DFT results

Calculations on rhombohedral SbGaNAs (R3m) with PBE+D3(BJ) yield a volume of 19.3 Å³ per atom. Calculations on a two-dimensional (2D) nanosheet of GaSBr with hybrid DFT (HSE06) yield a computed band gap of 2.43 eV. Measurements on unstrained ZnTe (F-43m) find a band gap of 2.26 eV (298 K). With TPSS, we obtain for hexagonal ZnTe (P6<sub>3</sub>mc) (uniaxial strain ε = +1% along [0001]) a computed smallest direct gap of 1.527 eV. With DFT (r2SCAN), we obtain for Al4NPAs2 (R3m) (remark: doubtful: it includes the strain energy of another functional's geometry) an energy of formation of -0.59 eV per atom. With DFT-PBE, we obtain for trigonal HgZn<sub>3</sub>S<sub>4</sub> (P3m1) (remark: doubtful) a static permittivity of 11.9. With DFT-PBEsol, we obtain for tetragonal Ca<sub>2</sub>TiGeN<sub>4</sub> (I-4) (-3% biaxial (001) strain at constant perpendicular cell length) a mean electron mass of 1.07 electron masses. Calculations on LiYAgP2 (Pmmm) (-2% uniaxial strain along [010]) with DFT-PBEsol yield a density of states within about 0.2 eV of the Fermi level of 0.431 states/eV per atom, an energy relative to the unstrained cell of 2.954 meV/atom and a uniaxial stress, positive in tension of -2.514 GPa. Calculations on hexagonal InBi (P6<sub>3</sub>/mmc) with DFT-PBEsol (remark: doubtful: it includes the strain energy of another functional's geometry) yield an energy relative to the P4/nmm structure of 86.93 meV/atom.